Calculated properties

With DSH, we obtain for SrCaNH [Imma] a calculated band-gap energy of 2.76 eV.

With DFT-HSE06, we obtain for Ni₆In₂N(111) surface [Fm-3m] (17.3 Å thin film) a calculated band-gap energy of 0.00 eV.

With DFT-r2SCAN, we obtain for the (110) surface of La3GaO [P4/mmm] (5.3 Å film) a calculated band-gap energy of 0.00 eV.

With DFT-r2SCAN, we obtain for TaAsTe(001) surface [Immm] (6.4 Å thin film) a calculated band-gap energy of 0.00 eV.

Calculations on Ti3Nb2C2N3 [I4/mmm] with DFT-r2SCAN yield a calculated band-gap energy of 0.00 eV.

With HISS, we obtain for TiCu₃O₄ [Cm] a calculated band-gap energy of 0.00 eV. Measurements on TiCu3O4 (phase not stated) find an optical gap of 2.15 eV (powder, Tauc plot with exponent 1/2, UV-Vis DRS Tauc plot).

Calculations on the (100) surface of CdHg4SSe4 [I-4m2] (6.4 Å film) with DFT-r2SCAN yield a calculated band-gap energy of 1.04 eV.

With DFT-HSE06, we obtain for PdAg₂(001) surface [I4/mmm] (5.9 Å thin film) a calculated band-gap energy of 0.00 eV.

Calculations on aragonite (calcium carbonate) with DFT-HSE06 yield a calculated band-gap energy of 6.27 eV.

Calculations on Ba₂SrAu₃Zn₆Ga₃ [Fmm2] with DFT-HSE06 yield a calculated band-gap energy of 0.00 eV.

Calculations on RbGaP(010) surface [C2/m] (4.0 Å thin film) with N12-SX yield a calculated band-gap energy of 1.07 eV.

Calculations on AgCu₆(11-20) surface [R-3] (10.2 Å thin film) with DFT-r2SCAN yield a calculated band-gap energy of 0.00 eV.

Calculations on a two-dimensional structure of germanium(II) iodide [P-3m1] (1L nanosheet) with rev-vdW-DF2 yield a calculated band-gap energy of 2.17 eV.

Calculations on the (001) surface of MgRh4Ge6 [I-42m] (9.0 Å film) with optPBE-vdW yield a calculated band-gap energy of 0.00 eV.

Calculations on orthorhombic perovskite lanthanum yttriate(001) surface (8.8 Å thin film) with DFT-r2SCAN yield a calculated band-gap energy of 3.70 eV.

Calculations on a (0001) film of Ta2WCo9 (about 12 Å thick ({111} on the underlying cubic axes), with Ru for the outermost Co) with DFT-HSE06 yield a calculated band-gap energy of 0.00 eV.

Calculations on CoCu₄Al₅(100) surface [C2/m] (15.0 Å thin film) with DFT-HSE06 yield a calculated band-gap energy of 0.00 eV.

Calculations on AuSnSb₂(110) surface [I-42d] (9.0 Å thin film) with PBEsol+D3(BJ) (remark: doubtful: the gap is so narrow that the bands may be crossed or inverted) yield a calculated band-gap energy of 0.02 eV.

With DFT-HSE06, we obtain for Pb₅SnS₄Se₂(10-10) surface [P-3m1] (10.9 Å thin film) a calculated band-gap energy of 1.21 eV.

Calculations on the (11-20) surface of Ti2NbMoC4 [R-3m] (6.1 Å film) with DFT-HSE06 yield a calculated band-gap energy of 0.00 eV.

With mBEEF, we obtain for Ga₂GeS [I-42d] a calculated band-gap energy of 1.07 eV.

With HSEsol, we obtain for Pt₈Al(100) surface [I4/mmm] (4.1 Å thin film) a calculated band-gap energy of 0.00 eV.

With DFT-HSE06, we obtain for Mg₃Rh₂Zn₄(100) surface [C2/m] (12.5 Å thin film) a calculated band-gap energy of 0.00 eV.

With DFT-HSE06, we obtain for aluminium antimonate [Pnc2] a calculated band-gap energy of 3.91 eV.